We ran r2SCAN+rVV10 on trigonal Mg2AgCs3Br9 [P-3m1, trigonal] and found that its site moments (Ag) is 0.27 μB.

We ran r²SCAN on cubic ZnPdNiMg [F-43m, cubic] and found that its site moments (Ni) is 0.23 μB and its site moments (Pd) is 0.05 μB.

We ran r²SCAN on tetragonal Al2ZnFe5 [I4/mmm, tetragonal] and found that its site moments (Zn) is -0.07 μB and its site moments (Al) is -0.11 μB.

We ran r2SCAN+U on monoclinic PuPtMnO6 [C2/c, monoclinic] and found that its site moments (Mn) is 3.44 μB and its site moments (Pu) is 2.86 μB.

When triclinic TiLi2NaCl6 [P1, triclinic] is calculated with r2SCAN+U, the site moments (Ti) is 0.84 μB.

When orthorhombic Co6TaSc5 [Immm, orthorhombic] is calculated with r²SCAN, the site moments (Ta) is -0.32 μB.

When rhombohedral PtMn3O8 [R-3m, rhombohedral] is calculated with r2SCAN+U+rVV10, the site moments (Mn) is 2.75 μB.

We ran r2SCAN+rVV10 on triclinic C14H12CoN2O10 [P-1, triclinic] and found that its site moments (N) is 0.03 μB and its site moments (Co) is 2.60 μB.